Simulation summary

* amorphous In-Ga-Zn-O (In:Ga:Zn = 1:1:2), O atom (bonded to 1 In, 1 Ga and 2 Zn; 3.41 Å from the defect) at interstitial H (charge -1; as a hydroxyl; nearest metals Zn at 2.5 Å, Zn at 2.5 Å, Zn at 2.6 Å, Ga at 2.7 Å and In at 2.8 Å): HSE06 on r2SCAN geometries (remark: such values missed their lab check; a learned potential made the glass; metals trap two of the electrons, and in HSE06 such forms are almost never as stable as charge +1; includes a lasting rearrangement of the glass) quadrupole coupling C_Q of ¹⁷O 3.91 MHz
* free pair of neutral fluorine and niobium atoms, head-on impact, CM-frame energies, lowest electronic state obtained: scalar-relativistic PBE0 (remark: not checked against measurements) distance of closest approach (at 1 eV) 1.386 Å, distance of closest approach (at 3 eV) 1.342 Å, distance of closest approach (at 10 eV) 1.235 Å, distance of closest approach (at 30 eV) 1.072 Å, distance of closest approach (at 100 eV) 0.852 Å, distance of closest approach (at 300 eV) 0.659 Å
* GaN in P63mc, no. 186, ordered alloy with Sc substituting for 1 of 6 Ga atoms, WZ structure, P31m Ga5ScN6 cell, charge state q = 0, tension ∥ [0001], other σ_ij = 0: r2SCAN true tensile stress (at 13.9% tensile strain) 29.8 GPa, true tensile stress (at 14.5% tensile strain) 29.7 GPa, true tensile stress (at 15% tensile strain) 29.3 GPa, true tensile stress (at 15.3% tensile strain) 29.2 GPa, true tensile stress (at 15.6% tensile strain) 28.8 GPa, true tensile stress (at 16.2% tensile strain) 25.7 GPa
* orthorhombic ZrAl in Cmcm, no. 63, disorder due to antisite defects, S_LRO = 0.75, versus 1 for the ordered crystal and 0 for random site occupancy, static ions, orientational average: r2SCAN + Kubo-Greenwood on PBEsol geometries (remark: not checked against measurements; a cell changed shape, which a film might not allow) residual resistivity 171 μΩ cm
* amorphous Al2O3, one Ar atom, at one cell's lowest site, centred 2.31 Å from the nearest atom of the undisturbed glass, closest contact Ar to O 2.54 Å: rev-vdW-DF2 on r2SCAN+rVV10 geometries (remark: not checked against measurements; a learned potential made the glass) solution energy (from the free gas, negative if bound) 1.19 eV
* clean RuAl(110) surface, C atom (in C2CoNO3; bonded to O and Co) of reacted Co(CO)3(NO) (split into C2CoNO3 (on Al and Ru) and CO (on Ru)), areal coverage of 1.00 per square nanometer: r2SCAN ΔSCF on r2SCAN+rVV10 geometries (remark: not checked against measurements; other products may be lower) core-level C 1s binding-energy shift (relative to C bonded to O and Co in gaseous Co(CO)3(NO), after adding the adsorbate-free surface's work function) -3.36 eV, initial-state part of the C 1s shift (relative to C bonded to O and Co in gaseous Co(CO)3(NO), after adding the adsorbate-free surface's work function) -0.59 eV, final-state (screening) part of the C 1s shift (relative to C bonded to O and Co in gaseous Co(CO)3(NO), after adding the adsorbate-free surface's work function) -2.77 eV
* clean strained-Si (001) surface (2×1, +3.0% in-plane strain), reaction P (adatom) + Si (top layer) → P (top layer) + Si (adatom) (an adatom's exchange into the top layer), slab model with a 2.51 nm² lateral cell: RPBE//r2SCAN+rVV10 (remark: not checked against measurements; a bare dimer is flat rather than buckled in some state; its electronic state is in doubt; on this stretched face a flat dimer may be lower) reaction energy -0.18 eV
* hexagonal MoP in P-6m2, no. 187, unsupported Ø 0.83 nm nanowire with [2-1-10] axial orientation, made, 12 atoms per unit cell, composition Mo6P6: RPBE on rescaled r2SCAN geometries (remark: this method missed its lab check on elements' work functions) work function 4.06 eV